Simulation summary

DFT-PBEsol gives a (11-20) slab of C2 Ta1 Zr1 (R-3m, No. 166) (8.0 Å thick layer) a surface energy of 3.51 J/m2.
DFT (LDA) predicts that a (100) slab of Co1 Cu1 V1 (I4mm, No. 107) (7.5 Å thick layer) (remark: doubtful: it includes the strain energy of another functional's geometry) has a surface energy of 3.21 J/m2.
revPBE predicts that a (111) slab of Cl6 Cs2 Ge1 (Fm-3m, No. 225) (5.9 Å thick layer) (remark: doubtful: it includes the strain energy of another functional's geometry) has a surface energy of 0.01 J/m2.
DFT (LDA) predicts that a (010) slab of Al2 B3 P5 (Cm, No. 8) (6.8 Å thick layer) (remark: doubtful: it includes the strain energy of another functional's geometry) has a surface energy of 1.27 J/m2.
DFT-PBEsol predicts that a (11-20) slab of Ir1 Ru1 (P-6m2, No. 187) (9.5 Å thick layer) has a surface energy of 3.78 J/m2.
DFT (LDA) gives a (110) slab of Na2 S1 (Fm-3m, No. 225) (15.8 Å thick layer) a surface energy of 0.48 J/m2.
rSCAN gives a (010) slab of Br2 Cl1 Cs1 Ge1 (Cm, No. 8) (8.0 Å thick layer) (remark: doubtful: it includes the strain energy of another functional's geometry) a surface energy of 0.08 J/m2.
DFT-PBE predicts that a (001) slab of Ge1 Si1 W1 (C2/m, No. 12) (12.2 Å thick layer) has a surface energy of 1.27 J/m2.
vdW-DF-cx gives a (11-20) slab of Al3 As2 P1 (P3m1, No. 156) (5.9 Å thick layer) (remark: doubtful: it includes the strain energy of another functional's geometry) a surface energy of 1.05 J/m2.
DFT-PBEsol gives the (11-20) surface of Sn2Si3C2Ge3 (R3m) (5.6 Å film) a surface energy of 0.60 J/m2.
DFT-PBEsol gives a (11-20) slab of Hf2 P2 S1 (P-3m1, No. 164) (3.8 Å thick layer) a surface energy of 0.72 J/m2.
DFT-PBE predicts that a (010) slab of O4 Ti1 V1 (Cmmm, No. 65) (13.1 Å thick layer) has a surface energy of 0.21 J/m2.
PET-OMat-S (machine-learned potential) gives a (11-20) slab of Ag1 Br2 Cu1 (P3m1, No. 156) (6.3 Å thick layer) a surface energy of -0.01 J/m2.
DFT (LDA) predicts that a (010) slab of Mo2 Ta2 W1 (Fmmm, No. 69) (9.1 Å thick layer) (remark: doubtful: it includes the strain energy of another functional's geometry) has a surface energy of 3.26 J/m2.
DFT-PBE predicts that the (111) surface of LuGa3 (Pm-3m) (9.8 Å film) has a surface energy of 0.92 J/m2.
PBE+D4 gives a (11-20) slab of As1 In2 P1 (R3m, No. 160) (6.4 Å thick layer) (remark: doubtful: it includes the strain energy of another functional's geometry) a surface energy of 0.74 J/m2.